DFT results

Calculations on La$_4$Se$_3$O [Pm$\bar{3}$m, no. 221] with r2SCAN (remark: doubtful: the cell and its end members may not have kept one structure) yield an energy of mixing from LaSe and LaO in the Fm-3m structure of 248.3 meV/atom.